Calculated properties

## β-Si3N4 (P63/m), C on Si's site next to C on Si's site, charge -1, spin 1/2, about C1 symmetry, nucleus: N with 1 C at 1.47 Å and 2 Si at 1.76 to 1.78 Å, 1.47 Å from the atom with the most spin
r²SCAN on HSE06 geometries results
remark: this charge is never the stable one; in a test radical the isotropic part was over 25% off the all-electron value
isotropic ¹⁴N hfcc: 0.03 MHz
dipolar hyperfine coupling T of ¹⁴N (A∥ = A_iso + 2T): 2.28 MHz